DFT results

crystal & symmetry & case & functional & mean LTC in 20 nm grains at 300 K from Boltzmann transport calculations using a machine-learned force field [W/m·K] \\
\hline
tantalum borate & I41/amd & temperature: 300, grain: 20 & Boltzmann equation in PET-MAD, on a structure that the potential relaxed and DFT didn't & 8.43 \\
gallium nitride & P63mc & temperature: 300, grain: 20 & Boltzmann equation in PET-MAD, on a structure that the potential relaxed and DFT didn't & 21.05 \\
SrCaO2 & R-3m & temperature: 300, grain: 20 & Boltzmann equation in PET-MAD, on a structure that the potential relaxed and DFT didn't & 3.88 \\
BeAlAsTe & P3m1 & temperature: 300, grain: 20 & Boltzmann equation in PET-MAD, on a structure that the potential relaxed and DFT didn't & 6.21 \\
ZnAl4P4S & Imm2 & temperature: 300, grain: 20 & Boltzmann equation in PET-MAD, on a structure that the potential relaxed and DFT didn't & 5.03 \\
ZnAlSi6PS & Pmn21 & temperature: 300, grain: 20 & Boltzmann equation in PET-MAD, on a structure that the potential relaxed and DFT didn't & 5.16 \\
Mg3NiO4 & Pm-3m & temperature: 300, grain: 20 & Boltzmann equation in PET-OMat, on a structure that the potential relaxed and DFT didn't & 8.54 \\
MgIn2GeN4 & I-42m & temperature: 300, grain: 20 & Boltzmann equation in PET-MAD, on a structure that the potential relaxed and DFT didn't & 7.47 \\
ordered MgSe0.2S0.8 & I-4m2 & temperature: 300, grain: 20 & Boltzmann equation in PET-MAD, on a structure that the potential relaxed and DFT didn't & 5.49 \\
Be2AlAsTe2 & P3m1 & temperature: 300, grain: 20 & Boltzmann equation in PET-MAD, on a structure that the potential relaxed and DFT didn't & 6.10 \\
zinc-blende aluminum nitride & - & temperature: 300, grain: 20 & Boltzmann equation in PET-MAD, on a structure that the potential relaxed and DFT didn't & 39.79 \\
ZnAlON & R3m & temperature: 300, grain: 20 & Boltzmann equation in PET-MAD, on a structure that the potential relaxed and DFT didn't & 13.83 \\
ordered Mg0.25Zn0.75O & P-43m & temperature: 300, grain: 20 & Boltzmann equation in PET-MAD, on a structure that the potential relaxed and DFT didn't & 7.47 \\
Ni3B2O6 & Pnnm & temperature: 300, grain: 20 & Boltzmann equation in PET-OMat, on a structure that the potential relaxed and DFT didn't & 3.84 \\
ZnIn2GeN4 & I-42m & temperature: 300, grain: 20 & Boltzmann equation in PET-MAD, on a structure that the potential relaxed and DFT didn't & 6.40 \\
ordered Sn0.5Ge0.5O2 & Cmmm & temperature: 300, grain: 20 & Boltzmann equation in PET-MAD, on a structure that the potential relaxed and DFT didn't & 10.23 \\
rhombohedral lanthanum aluminate & - & temperature: 300, grain: 20 & Boltzmann equation in PET-MAD, on a structure that the potential relaxed and DFT didn't & 7.59 \\
ZnBe4Se5 & Imm2 & temperature: 300, grain: 20 & Boltzmann equation in PET-MAD, on a structure that the potential relaxed and DFT didn't & 5.48 \\
calcium oxide & P63/mmc & temperature: 300, grain: 20 & Boltzmann equation in PET-MAD, on a structure that the potential relaxed and DFT didn't & 7.67 \\
CdIn2GeN4 & I-42m & temperature: 300, grain: 20 & Boltzmann equation in PET-MAD, on a structure that the potential relaxed and DFT didn't & 5.38 \\
CaIn2N2 & R-3m & temperature: 300, grain: 20 & Boltzmann equation in PET-MAD, on a structure that the potential relaxed and DFT didn't & 4.48 \\
yttrium oxysulfide & P-3m1 & temperature: 300, grain: 20 & Boltzmann equation in PET-MAD, on a structure that the potential relaxed and DFT didn't & 5.10 \\
lanthanum oxysulfide & P-3m1 & temperature: 300, grain: 20 & Boltzmann equation in PET-MAD, on a structure that the potential relaxed and DFT didn't & 3.04 \\
BeAlBS4 & I-4 & temperature: 300, grain: 20 & Boltzmann equation in PET-MAD, on a structure that the potential relaxed and DFT didn't & 7.05 \\